Computed values

Formula; Symmetry; Case; measured; Theory; Result
MnAl4C2; No. 12; gap: HSE06, wavelength: 248, period: 100, width: 30, height: 150; -; Meep, on r2SCAN; "wire-grid extinction ratio at 248 nm 28.0 dB; wire-grid transmittance at 248 nm 44 %"
HgAs2O6; P-31m; temperature: 300, grain: 50, mass of: Hg, mass: 24.0; -; Boltzmann equation in PET-MAD, on a structure that the potential relaxed and DFT didn't, with Hg's mass set to 24; mean lattice thermal conductivity in grains of 50 nm at 300 K by the Boltzmann equation in a learned potential, with one element's mass changed 8.07 W/(m K)
(10-10) wurtzite gallium monoarsenide surface; No. 186; -; GaAs (F-43m): ionisation energy 5.56 eV; r2SCAN+rVV10; ionization energy 5.09 eV
HgCdTe2; R3m; -; -; DFT (r2SCAN); formation energy -0.38 eV/atom
LaAg3Zn2; No. 191; -; -; DFT (r2SCAN); computed band gap 0.00 eV
Hf4AsN4Br2; No. 166; -; -; r2SCAN+D4; net magnetic moment 0.00 μB/atom
Pd3TeO6; R-3; -; -; DFT (r2SCAN); "density 7.61 g/cm³; energy above competing phases 110 meV/atom; cohesive energy 3.78 eV/atom"
Al2SnO5; No. 8; -; -; HSEsol; volume 11.9 Å³/atom
AgSc2AsTe2; No. 166; -; -; r2SCAN+rVV10, quasi-harmonic to first order; "mean linear thermal expansion at 300 K by r2SCAN 15.1 10⁻⁶/K; mean linear thermal expansion from 300 to 1000 K by r2SCAN 15.4 10⁻⁶/K; mean Grüneisen parameter at 300 K by r2SCAN 1.85; thermal pressure coefficient at 300 K by r2SCAN 3.08 MPa/K"
Hf2Fe3Co; No. 166; -; -; DFT (r2SCAN); bulk modulus 161 GPa
PrB2C2; P4/mbm; -; -; DFT (r2SCAN); resistivity at 300 K of a square wire 8 nm wide in r2SCAN 33.8 μΩ cm
Cu2HfSe3; No. 12; temperature: 600, bands: hse06, carriers: holes, doping: 19; -; perturbation theory (r2SCAN); electronic permittivity, as AMSET was given it 9.9